{"compound": "hafnon (HfSiO4)", "system": "Ni atom occupying a Hf lattice site, charge 0, spin 1, about C1 symmetry, nucleus: O with 1 Si at 1.61 Å, 1 Ni at 2.04 Å and 1 Hf at 2.21 Å, 2.04 Å from the atom with the most spin", "method": "r²SCAN on HSE06 geometries", "e²qQ/h for ¹⁷O [MHz]": 3.20, "spin-up minus spin-down electron count in the atom's Voronoi cell [electrons]": 0.036}
{"compound": "polar orthorhombic HfO2", "space_group": "#29", "system": "Sr atom occupying a Hf lattice site, μ_tot(q = +1) = 1 μB, μ_tot(q = 0) = 0 μB", "method": "HISS + one-dimensional multiphonon theory with HSE06 coupling", "remark": "the same atoms are lower as another defect; near or past the s-wave limit, so it only shows fast capture; such values missed their lab check badly, and real capture can be far faster", "direct multiphonon hole capture cross-section at 300 K, charge state 0 [cm²]": 2.5e-14}
{"compound": "α-Ga2O3", "space_group": "#167", "system": "N atom occupying an O lattice site, 1×10²⁰ cm⁻³ defects in the +5 charge state, N displaced on relaxation into an interstitial–vacancy-like pair, without phonon–carrier scattering", "method": "HSE06 (partly with r²SCAN force constants) + T-matrix and Boltzmann transport", "remark": "the same calculation in r2SCAN missed its lab check on dopants that give free carriers; the defect's scattering is probably a little low", "mean phonon-defect scattering rate τ⁻¹ at 1.5 THz from the force-constant perturbation VK alone [ns⁻¹]": 26, "mean phonon-defect scattering rate τ⁻¹ at 2 THz from the force-constant perturbation VK alone [ns⁻¹]": 100, "mean phonon-defect scattering rate τ⁻¹ at 3 THz from the force-constant perturbation VK alone [ns⁻¹]": 430, "mean phonon-defect scattering rate τ⁻¹ at 4 THz from the force-constant perturbation VK alone [ns⁻¹]": 270, "mean phonon-defect scattering rate τ⁻¹ at 6 THz from the force-constant perturbation VK alone [ns⁻¹]": 270, "mean phonon-defect scattering rate τ⁻¹ at 8 THz from the force-constant perturbation VK alone [ns⁻¹]": 290}
{"compound": "TiN(111)–orthorhombic Hf0.5Zr0.5O2–TiN(111) sandwich structure with its oxygen content raised by 5.6 atoms/nm²", "system": "added Cl atom (bonded to 3 Ti at 2.35 to 2.63 Å and 2 Hf at 2.42 to 2.56 Å; 1.5 Å into the orthorhombic Hf0.5Zr0.5O2 from the electrode's outer plane that the polarization points towards) at Cl on O's site (1.5 Å into the orthorhombic Hf0.5Zr0.5O2 from the electrode's outer plane that the polarization points towards) in a stack", "method": "r2SCAN", "remark": "one small model of the interface; the oxide has a head-to-head domain wall", "ground-state net Bader charge on the chlorine atom [e]": -0.83, "number of extra electrons on the core-ionised atom in bands within approximately 1 eV of the Fermi level": 0.07}
{"compound": "interstitial O near the interface of HfO2/SiO2 on Si(110)", "system": "1.6 Å into the amorphous HfO2 from interface 3, the second interface of SiO2 with HfO2, bonded to 2 Hf + 1 O at charge 0, bonded to 3 Hf at charge -2, Fermi level at the VBM of Si, against O2 molecules", "method": "HSE06", "remark": "one site in one model; not checked against measurements", "formation energy for a defect charge of 0 [eV]": 1.21}
{"compound": "gas-phase dissociation SbMe2(NEtMe) → SbMe(NEtMe) + CH3", "method": "ωB97M-V//ωB97X-D3(BJ)", "remark": "not checked against measurements", "BDE at 0 K [eV]": 2.45}
{"compound": "α-cristobalite SiO2(101) surface with 4.9 single silanol groups per nm²", "system": "band of the rock of CH3 bonded to N (the 3rd highest in wavenumber of 4 such; 5 modes per cell) at the reacting site after the step O-SiMe3* + SiH(NMe2)3 → O-SiH(NMe2)2* + SiMe3(NMe2) (earlier: SiMe3(NMe2) binds at O-H and loses NMe2 as HNMe2), A_cell = 1.6 nm²", "method": "PBEsol", "remark": "such values missed their lab check in r2SCAN+rVV10; the product may have lower forms", "intensity-weighted mean harmonic frequency [cm^-1]": 1129}
{"compound": "clean AlAs(001)-c(4×4)β surface", "system": "reaction PH3(g) → PH2* + H* (dissociative adsorption) at the two atoms of one dimer (bare As and bare As), the block's centre dimer, cell area 1.28 nm²", "method": "HSE06-D3(BJ)//r²SCAN+rVV10", "remark": "not checked against measurements; other bonds change too", "product energy relative to the isolated reactants [eV]": 0.96}
{"compound": "gaseous La(SMe)3", "system": "name: tris(methanethiolato)lanthanum", "method": "CCSD(T)//ωB97X-D3(BJ)", "remark": "not checked against measurements", "IE_v [eV]": 8.55, "adiabatic ionisation potential (AIP) [eV]": 7.76, "EA_v [eV]": 0.93, "AEA [eV]": 1.04, "vertical detachment energy of the anion [eV]": 1.09}
{"compound": "gaseous YCl3(PMe3)", "system": "name: trichloro(trimethylphosphine)yttrium", "method": "binary-encounter-Bethe (BEB) theory on G0W0 levels//ωB97X-D3(BJ)", "remark": "not checked against measurements", "Maxwellian-averaged ionization rate coefficient at an electron temperature of 2 eV [m³/s]": 6.6e-16, "Maxwellian-averaged ionization rate coefficient at an electron temperature of 3 eV [m³/s]": 5.9e-15, "Maxwellian-averaged ionization rate coefficient at an electron temperature of 5 eV [m³/s]": 4e-14, "Maxwellian-averaged ionization rate coefficient at an electron temperature of 10 eV [m³/s]": 2e-13}
{"compound": "ZrSi2", "space_group": "#63", "system": "interstitial S atom, another low-energy site, S kicks out an Si and takes its site, S next to 3 Si and 4 Zr, host Si displaced off lattice sites, 0.42 Å from the nearest ideal Si site", "method": "r2SCAN", "lowest of the three local vibrational mode energies of S (host atoms fixed) [meV]": 22, "S vibrational energy ħω (middle of three modes, frozen host lattice) [meV]": 23, "ħω_max of the three S modes (fixed host) [meV]": 32}
{"compound": "aqueous conversion of [Ce(C10H12N2O8)(H2O)2] (distorted dodecahedral, singlet, ligand bound by 2 amine N and 4 carboxyl O) to [Ce(C10H12N2O8)(H2O)] (pentagonal bipyramidal, singlet, ligand bound by 2 amine N and 4 carboxyl O)", "system": "balanced by liquid water; ligand, in any protonation state: ethylenediaminetetraacetate", "method": "r²SCAN-D4/SMD//B3LYP-D4 with no outer waters", "remark": "not checked against measurements", "standard Gibbs energy change (ΔG°, 25 °C) [kJ mol⁻¹]": 14.4}
{"compound": "CH2CHNH2 surface species on a NiAl(100) slab with aluminum termination", "method": "detailed balance with unit sticking on rev-vdW-DF2", "remark": "this method missed its lab check on binding energies", "common logarithm of the desorption rate coefficient k_des in s⁻¹ at 200 °C": -8.4, "common logarithm of the desorption rate coefficient k_des in s⁻¹ at 300 °C": -3.7, "common logarithm of the desorption rate coefficient k_des in s⁻¹ at 400 °C": -0.4}
{"compound": "amorphous phase of Al2SiO5", "system": "reaction Al-O + H2 → Al-H + H-O of one molecule with one Al-O bond, initial state with the molecule next to one typical site: 1.76 Å bond, target Al with 4 O neighbors, leaving O with 3 Al neighbors, angles to the bond 114° and 128°", "method": "r²SCAN+rVV10", "remark": "a learned potential made the glass", "Al–O distance (attacked atom to leaving atom) [angstrom]": 1.76, "separation between the Al under attack and the incoming molecule's attacking H [angstrom]": 3.11, "distance d(H–H) between the molecule's attacking atom and the atom being transferred [angstrom]": 0.75, "distance between the leaving O and the transferred H [angstrom]": 2.79}
{"compound": "amorphous In-Ga-Zn-O (In:Ga:Zn = 1:3:6)", "system": "O atom (bonded to 4 Zn; 3.88 Å from the defect) at an O vacancy (charge +2; the missing O was bonded to 1 In, 1 Ga and 2 Zn; nearest metals Ga at 2.2 Å, Zn at 2.2 Å, Zn at 2.3 Å, In at 2.5 Å and Zn at 2.9 Å)", "method": "HSE06 on r²SCAN geometries", "remark": "such values missed their lab check; a learned potential made the glass", "oxygen-17 quadrupolar coupling C_Q [MHz]": 1.61}
{"compound": "reaction Ir(MeCp)(chd)* → Ir(chd)* + (MeCp)* on Ir(111) precovered with 7.4 O per nm²", "system": "1.61 nm² cell, chd: 1,3-cyclohexadiene", "method": "harmonic transition-state theory on RPBE//rev-vdW-DF2", "remark": "an adsorbed state may be short-lived; the path may rise further; only an estimate, as no saddle converged; may be too fast, as any rise to the separated fragments isn't counted; the reactant is unbound in this method, so this means little", "base-10 logarithm of the forward reaction rate constant in s⁻¹ at 200 °C": 0.2, "base-10 logarithm of the forward reaction rate constant in s⁻¹ at 300 °C": 2.4, "base-10 logarithm of the forward reaction rate constant in s⁻¹ at 400 °C": 4.0}
{"compound": "wurtzite Al0.67Sc0.33N(0001) thin-film capacitor with its top and bottom Mo(110) electrodes shorted together", "system": "8 cation planes thick, ordered alloy with zigzag chains of the rarer cation, bcc Mo strained to fit the film, single domain, with Mg in place of all the outermost cations at its top interface, at the top electrode", "method": "RPBE on r²SCAN+rVV10 geometries", "remark": "the same calculation in r2SCAN+rVV10 missed its lab check; an interface reacted; includes any change in the interface's bonding", "electron barrier change ΔΦn upon polarization switching (away from the electrode minus toward it) [eV]": 0.55}
{"compound": "reaction Al(CH3)3* → Al(CH3)2* + CH3* on Al-terminated Al3Ta(110) precovered with 8.6 CH3O per nm²", "system": "lateral cell area: 1.4 nm²", "method": "harmonic transition-state theory on r²SCAN+rVV10//rev-vdW-DF2", "remark": "the same calculation in rev-vdW-DF2 missed its lab check on clean surfaces' barriers; an adsorbed state may be short-lived; the layer has a lower arrangement that the search missed; the saddle has no imaginary mode on a rigid slab; the surface itself rearranges; the layer rearranges into a higher form than its reference, and a lower one may exist; getting through the layer probably has a higher barrier", "base-10 logarithm of the forward reaction rate constant in s⁻¹ at 200 °C": -15.1, "base-10 logarithm of the forward reaction rate constant in s⁻¹ at 300 °C": -11.1, "base-10 logarithm of the forward reaction rate constant in s⁻¹ at 400 °C": -8.2}
{"compound": "a-InGaO (In:Ga = 2:1)", "system": "O atom (bonded to 3 In and 1 Ga at 1.90 to 2.65 Å), quenched structure 8, no defects", "method": "r²SCAN with semicore states", "remark": "such values missed their lab check; a learned potential made the glass; the sign means little, as η is near 1", "oxygen-17 quadrupolar coupling C_Q [MHz]": 2.44}
{"compound": "GaN", "system": "interstitial F atom next to a Fe atom occupying a Ga lattice site, charge -1, spin 5/2, about Cs symmetry, nucleus: Ga with 4 N at 1.91 to 1.95 Å, 3.2 Å from the atom with the most spin, mean of 2 alike", "method": "HSE06", "remark": "the isotropic part lacks core polarization", "smallest-magnitude principal value of the ⁶⁹Ga hyperfine tensor [MHz]": 2.59, "middle principal value of A(⁶⁹Ga) by magnitude [MHz]": 3.51, "⁶⁹Ga A-tensor eigenvalue of largest magnitude [MHz]": 5.34}
{"compound": "zinc-blende InP", "space_group": "F-43m", "system": "interstitial Na, charge +1, no free-carrier scattering, 1e20 defects/cm³", "method": "r²SCAN + T-matrix and Boltzmann transport", "remark": "this method missed its lab check on dopants that give free carriers; the defect's scattering is probably a little low", "phonon thermal conductivity at 200 K [W/m·K]": 49.7, "phonon thermal conductivity at 400 K [W/m·K]": 26.4, "phonon thermal conductivity at 600 K [W/m·K]": 17.3}
{"compound": "silicon (100) surface in the 2×1 reconstruction with one hydrogen atom at each end of every dimer", "system": "etch step (*Si)2(*SiH)SiBr + Br2(g) → (*Si)2SiBr2 + *SiHBr (Br2 breaking the Si-Si dimer bond), 1.18 nm² slab model", "method": "transition-state theory on rev-vdW-DF2//r²SCAN+rVV10", "remark": "r2SCAN+rVV10 missed its lab check on barriers; a lower path may exist; for an etchant aimed at that atom, though a free one may go elsewhere", "log10 of the reaction rate per free site in s⁻¹ from the gas phase at 1 Torr and 25 °C": 2.3, "log10 of the reaction rate per free site in s⁻¹ from the gas phase at 1 Torr and 250 °C": 2.2, "log10 of the reaction rate per free site in s⁻¹ from the gas phase at 1 Torr and 600 °C": 2.3, "log10 of the elementary-step rate constant in s⁻¹ from the adsorbed state at T = 25 °C": 6.2, "log10 of the elementary-step rate constant in s⁻¹ from the adsorbed state at T = 250 °C": 8.8, "log10 of the elementary-step rate constant in s⁻¹ from the adsorbed state at T = 600 °C": 10.2}
{"compound": "diamond (C)", "system": "Sn-vacancy complex, μ_tot(q = -1) = 1 μB, μ_tot(q = -2) = 0 μB", "method": "DD-r²SCAN", "remark": "such values missed their lab check", "emission bandwidth at 0 K for electron capture by a center of charge -1 [eV]": 0.15, "emission FWHM at 0 K for hole capture in charge state -2 [eV]": 0.15}
{"compound": "As vacancy in the interfacial region of pseudomorphic In0.5Ga0.5P on GaAs(001)", "system": "4.9 Å into the GaAs from interface 1, at a site bonded to 4 Ga, Fermi level at the VBM of GaAs, against grey As", "method": "HISS", "remark": "one site in one model; not checked against measurements", "formation energy for a defect charge of +3 [eV]": 3.02, "formation energy for a defect charge of +2 [eV]": 3.28, "formation energy for a defect charge of +1 [eV]": 3.33, "formation energy for a defect charge of 0 [eV]": 4.33, "formation energy for a defect charge of -1 [eV]": 5.30}